Calculated properties

formula, symmetry, functional, result
SnRh2Ca2, "C2/c, no. 15", r²SCAN, field gradient Vzz (Ca) 3.01 ×10²¹ V/m²; field gradient's asymmetry (Ca) 0.83; quadrupole coupling size (Ca) 2.97 MHz; highest NQR line (Ca) 0.589 MHz; field gradient Vzz (Rh) -4.69 ×10²¹ V/m²; field gradient's asymmetry (Rh) 0.16
Zn3AuPd4, "P4/mmm, no. 123", r²SCAN, field gradient Vzz (Pd) -4.43 ×10²¹ V/m²; field gradient's asymmetry (Pd) 0.84; quadrupole coupling size (Pd) 70.7 MHz; highest NQR line (Pd) 19.2 MHz